Calculated properties

formula, space group, theory, remark, maximum zone-center phonon frequency (no LO-TO splitting) [cm^-1]
Mn2RhB2, Cmmm, PBEsol, without LO-TO splitting, 784
Cd7S3Te4, Imm2, MACE-MPA-0 (machine-learned potential), without LO-TO splitting, 253